Calculated properties

crystal; symmetry; system; theory; lattice constant a [angstrom]; unit cell dimension b [angstrom]; lattice parameter c [angstrom]; calculated density [g/cm^3]; average nearest-neighbor distance ⟨d_NN⟩ [angstrom]; d_min(Au–first shell) [angstrom]
AuAgSn3; C2; +4.5% uniaxial strain along [100]; r2SCAN meta-GGA; 12.30; 6.154; 6.305; 9.208; 2.820; 2.793